N on Si's site near the interface of SiO2 on Si0.75Ge0.25(001) strained to Si (8.1 Å into the Si0.75Ge0.25 from interface 1) was studied in TASK (remark: one site in one model; the same calculation in HSE06 missed its lab check), where its transition level above valence band of Si0.75Ge0.25 (0/-1) equals 0.40 eV.